Computed values

formula, space group, case, theory, remark, result
rhombohedral TaLu6O12, "R-3, #148", -, PBEsol, -, theoretical density 9.824 g/cm^3; average nearest-neighbor distance ⟨dNN⟩ 2.092 Å; unit cell dimension a 9.579 Å; unit-cell parameter c 9.079 Å; ⟨d⟩ from the Lu site to its 6 NNs 2.231 Å
hexagonal W3CrC2N2, "P-6m2, #187", -, r2SCAN, doubtful: two programs disagree under PBEsol, imaginary part of the refractive index at 589 nm 3.795; imaginary part of the refractive index at 193 nm 2.437
tetragonal Pt3Ir5, "I-4m2, #119", -, MACE-MPA-0 (machine-learned potential), -, lowest zone-center optical phonon frequency (negative if imaginary) 92.46 1/cm
tetragonal YLaLi2S4, "I-4m2, #119", -, r2SCAN, -, calculated lowest direct bandgap 2.651 eV
tetragonal Hg2SiTe4, "I-42m, #121", -, MACE-MPA-0 (machine-learned potential), -, formation energy from the elements -0.14 eV per atom
anhydrous copper nitroprusside (CuFeC5N6O), -, -, HSE06, -, maximum local spin moment 0.773 μ_B; median of the optical transition energies 9.310 eV
MoPdPt, Cmmm, -, PET-OMat-S (machine-learned potential), -, formation energy from the elements -0.24 eV per atom
monoclinic NiPt2Fe3, "C2/m, #12", P = 9 GPa, PBEsol+DMFT, -, largest persistent d-electron local moment in the paramagnet 2.298 μ_B; largest instantaneous d-shell magnetic moment 2.635 μ_B